## Ru(0001) bearing 4.0 terrace Cl per nm², etch step *RuO3 + *Cl → RuO3Cl(g) (the Ru is an adatom, and takes Cl from the terrace), surface unit cell of 1.01 nm²
rev-vdW-DF2//r2SCAN+rVV10 results
remark: not checked against measurements; the open-shell product is less sure
overall reaction energy to the desorbed products: 5.92 eV

## monolayer MoS2 with 8.6 S per nm² replaced by F, reaction S(surface) + 1/2 F2(g) → F(surface) + 1/2 S2(g), surface unit cell of 1.40 nm²
HSE06//r2SCAN+rVV10 results
remark: not checked against measurements; a rebuilt layer, which a real surface needn't reach
integral reaction energy at this coverage, averaged from zero coverage: -0.52 eV

## Ni transport along the Σ9 (221) symmetric [1-10]-tilt grain boundary in face-centered cubic Cu
DFT (r2SCAN) results
remark: this method missed its lab check
sum of migration energy along [1-10] and any defect formation energy: 1.16 eV
sum of migration energy along [11-4] and any defect formation energy: 1.16 eV
minimum activation energy over directions, referenced to bulk diffusion: -1.12 eV
segregation-corrected activation energy difference, Qgb + E_seg − Q_bulk (easiest direction): -1.13 eV

## amorphous In-Ga-Zn oxide (In:Ga:Zn = 5:1:3), Zn atom (bonded to 4 O; 3.58 Å from the defect) at an O vacancy (charge +2; the missing O was bonded to 1 In, 1 Ga and 2 Zn; nearest metals Zn at 2.0 Å, Zn at 2.3 Å, In at 2.6 Å, Ga at 2.9 Å and Ga at 3.2 Å)
DFT (r2SCAN) results
remark: such values missed their lab check; a learned potential made the glass; includes a lasting rearrangement of the glass
⁶⁷Zn quadrupole coupling C_Q (eQV_zz/h): 16.5 MHz
EFG asymmetry parameter η: 0.78

## amorphous TiO2 with 4.1 OH/nm², reaction MoCl5 → MoCl4* + Cl* at a full inhibitor layer of bis(dimethylamino)dimethylsilane (bound by SiMe2(NMe2)2 + H* → SiC4H12N* + C2H7N; 2.0 per nm²), less one molecule per cell,, 1.46 nm² surface unit cell
optB88-vdW//r2SCAN+rVV10 results
remark: not checked against measurements; a product has no bond to the surface, and might desorb; one patch of a glass that a learned potential made
reaction energy to the adsorbed products, relative to the separated reactants: -1.78 eV

## Si substituting for Ti at the metastable form of the coincidence interface of C54 TiSi2(001) with N-terminated wurtzite AlN(000-1), one antisite defect in every 0.79 nm², 4:9 surface cells coincident, 0.1° twist, AlN lattice strained by 2.5% and 1.9%, axes ordered from a (shortest) to c (longest)
DFT (r2SCAN) results
remark: not checked against measurements; an idealized interface, with no sites tried inside the AlN; the clean interface may be only metastable; the conductor would break within itself first
ΔE_seg^s, bulk TiSi2 substitutional site → TiSi2 fracture surface, antisite atom (negative if segregation is favored): -3.83 eV

## Ni segregated at the Σ9 (114)[1-10] symmetric tilt grain boundary in bcc W, 1 solute atom per 0.85 nm²
RPBE results
remark: only its sign in r2SCAN was checked against measurements
Rice-Wang strengthening energy per solute atom (positive = strengthening, negative = embrittling), solute in its most stable site on either fracture surface: -0.58 eV

## shorted metal-ferroelectric-metal structure of Pca2_1 Hf0.5Zr0.5O2(111) with Ru(0001) as top and bottom electrodes, 6 cation planes thick, ordered alloy, hcp Ru strained to fit the film, abrupt single-domain model, polarization counted from cubic fluorite, with Si in place of all the outermost cations at its top interface, polarized away from the top interface
PBEsol on r2SCAN+rVV10 geometries results
remark: not checked against measurements; the film became distorted at an interface
out-of-plane electric field in the film (negative when opposite to the polarization): 1.9 MV/cm

## β-silicon carbide, Ir_Si, N_defect = 1e20 cm^-3, charge state +1, free-carrier scattering omitted
PBEsol (partly with r2SCAN force constants) + T-matrix and Boltzmann transport results
remark: the same calculation in r2SCAN missed its lab check on dopants that give free carriers; the defect's scattering is probably a little low; from a small supercell, whose images affect the defect strongly
average rate of phonon scattering by defects at 2 THz: 6.3 ns⁻¹
average rate of phonon scattering by defects at 3 THz: 430 ns⁻¹
average rate of phonon scattering by defects at 4 THz: 200 ns⁻¹
average rate of phonon scattering by defects at 6 THz: 55 ns⁻¹
average rate of phonon scattering by defects at 8 THz: 78 ns⁻¹
average rate of phonon scattering by defects at 12 THz: 90 ns⁻¹

## a bilayer of MoSSe (S-Mo-Se from the bottom) on WSe2 in AbA BcB stacking, sites lettered from the bottom, anions in capitals, strained to a common lattice
HSE06 on r2SCAN+rVV10 geometries results
remark: not checked against measurements
valence band maximum at the K point with respect to the top-surface vacuum level: -4.814 eV
wavefunction weight on layer 1 from the bottom at the valence band edge Ev: 100 %
wavefunction weight on layer 2 from the bottom at the valence band edge Ev: 0.00 %
CBM at K vs. vacuum (top surface): -3.818 eV
layer 1 contribution to the CBM (layers counted from the bottom): 0.00 %
layer 2 contribution to the CBM (layers counted from the bottom): 100 %

## gaseous MoCl5(NHtBu), name: (tert-butylamido)pentachloromolybdenum
r2SCAN-D4//ωB97X-D3(BJ) results
remark: not checked against measurements; the neutral has a lower form; the ion is at best metastable
ionization energy (adiabatic, cation rearranged): 8.36 eV

## reaction 3 Pt(CH2CHCH2)2(g) + SiH2Cl2(g) → Pt3Si(s) + 3 CH3CHCH2(g) + 3/2 C2H4(g) + 3 C2H2(g) + 2 HCl(g)
ωB97M-V with measured sublimation enthalpies and rev-vdW-DF2's formation energy of the solid results
remark: this method missed its lab check
change in enthalpy on reaction, ΔH, at 298 K: 0.18 eV